DFT results

- Y4CoPd (C2/c): r2SCAN meta-GGA nearest neighbours (Y–Co) 2.81 Å, nearest neighbours (Y–Pd) 2.91 Å